Calculated properties

| Compound | Symmetry | Method | Magnetization M [μB/atom] |
|---|---|---|---|
| NbLiN2 | P2_1/m | r2SCANh | 0.00 |